DFT results

MgZrZnAl (Pmmm); r²SCAN; resistivity times mean free path along worst axis 21.9 ×10⁻¹⁶ Ω m²
Ag5Zn2Al5 (C2/m); r²SCAN; resistivity times mean free path along worst axis 17.6 ×10⁻¹⁶ Ω m²